Formula	Symmetry	System	experiment	Functional	Result
GaIn2P3	P3m1	+1.5% [0001] uniaxial strain, lateral dimensions fixed	-	GLLB-SC	harmonic mean of the directional hole effective masses 0.196 m_0
GeN4Si2	Cc	biaxially strained by -1% in the (001) plane	-	PET-OMAD-S (machine-learned potential)	mean atomic volume 10 Å³ per atom
wurtzite BeSe	P6_3mc	-	BeSe (zincblende, F-43m): bulk modulus = 92 GPa	r2SCAN	bulk elastic modulus 80 GPa
NaS2Sm	P4/mmm	biaxially strained by -2.4% in the (001) plane	-	PET-OMat-S (machine-learned potential)	E_strain 11.38 meV per atom; mean in-plane stress (negative in compression) -3.489 GPa